Computed values

Bi3O4Cl in C2/c, negative charge carriers (e⁻) / HSE06 with spin–orbit coupling / 300 K Seebeck coefficient when doped to 1e+21 carriers per cubic centimeter: -29 μV K⁻¹
Ba2Sn in Pnma, electrons / r²SCAN with spin–orbit coupling (remark: The undoped crystal's own electrons and holes change the coefficient by 10 μV/K or more up to 10¹⁹ per cm³ at 600 K and up to 10¹⁹ at 900 K, and the second set's often at heavier doping and lower temperature too. Those values hang on the gap, and on giving electrons and holes the same relaxation time. r2SCAN usually makes a gap too narrow. HSE06 gives these bands a gap of 0.38 eV) / 300 K Seebeck coefficient when doped to 1e+21 carriers per cubic centimeter: -37 μV K⁻¹
Sr4BaTe5 in I4/mmm, valence-band holes / HSE06 with spin–orbit coupling / 300 K Seebeck coefficient when doped to 1e+18 carriers per cubic centimeter: 459 μV K⁻¹ / 300 K Seebeck coefficient when doped to 1e+19 carriers per cubic centimeter: 266 μV K⁻¹ / 300 K Seebeck coefficient when doped to 1e+20 carriers per cubic centimeter: 101 μV K⁻¹ / 300 K Seebeck coefficient when doped to 1e+21 carriers per cubic centimeter: 26 μV K⁻¹
ZnS in P3m1, negative charge carriers (e⁻) / HSE06 with spin–orbit coupling / 300 K Seebeck coefficient when doped to 1e+18 carriers per cubic centimeter: -289 μV K⁻¹ / 300 K Seebeck coefficient when doped to 1e+19 carriers per cubic centimeter: -116 μV K⁻¹ / 300 K Seebeck coefficient when doped to 1e+20 carriers per cubic centimeter: -32 μV K⁻¹